{"compound": "bare Ge(100) slab with p(2×2) dimer buckling", "system": "surface Ge atom (bonded to H and 3 Ge; 0.4 Å below the adsorbate-free surface's top heavy atom) beside the adsorbed product of the step H2S → SH* + H* (H2S dissociates at a bond to H), areal coverage of 0.78 per square nanometer", "method": "HSE06 ΔSCF on r2SCAN+rVV10 geometries", "remark": "its lab check passed, but had no case like this; a 3p hole stands in for the 3d one; the product may have lower forms", "Ge 3d5/2 core ionization energy (relative to the vacuum level of the surface with no adsorbate, calibrated using one experimental peak) [eV]": 34.00, "Ge 3d5/2 BE shift from the substrate signal [eV]": 0.18}